Calculated properties

formula	space group	case	functional	calculated band gap [eV]	experiment
MgZnO2	R3m	-1.5% biaxial strain in the (10-10) plane	HSE06@PBE	3.46	Mg0.5Zn0.5O (alloy): band gap = 4.5 eV (film, metastable solid solution)